* Mg3CuAl3Ge2 in #189: r²SCAN density of states within about 0.2 eV of the Fermi level 0.282 states/eV per atom
* Mg4LaGa3 in #123, neutral Ga-on-Mg antisite, supercell size: 32 atoms: r²SCAN density of states within about 0.4 eV of the Fermi level 0.304 states/eV per atom
* TaNb5Ga2N2 in #38: r²SCAN+SOC calculated band gap 0.00 eV
* Ba2RuO2Se2 in C2/m, (010) surface, 10.0 Å film: r²SCAN electron affinity 2.71 eV
* Rb2NaIrBr6 in #164: PET-OMAD-S+D3(BJ) (machine-learned potential) shear modulus (Hill average) 4.58 GPa, Young's modulus (Hill average) 12.27 GPa, elastic constant C11 37.96 GPa, elastic constant C12 11.23 GPa, elastic constant C13 3.17 GPa, elastic constant C33 16.24 GPa
* Ca2Cu2Sn in #15: GGA-PBEsol elastic Debye temperature 282.2 K
* Rb2MnI6 in Fm-3m, (111) surface, 12.8 Å film: GGA-PBEsol calculated band gap 0.00 eV
* Ti2TaNi2Al5 in #127, (101) slab, d_slab = 5.3 Å: HSE (remark: doubtful: it includes the strain energy of another functional's geometry) surface energy 2.07 J/m²